formula & symmetry & system & method & result \\
\hline
trigonal CNNbTa & P-3m1 & - & r²SCAN & ρ 11.01 g/cm^3; average distance from each atom to its closest neighbor 2.234 Å; lattice parameter a 3.020 Å; c-axis length 11.45 Å; mean distance between the niobium site and the 6 closest atoms 2.282 Å \\
tetragonal La2Mn2O3Te2 & I4/mmm & under biaxial strain of -2.4% in the (100) plane, other dimensions fixed & HSE & theoretical electronic band gap 2.08 eV \\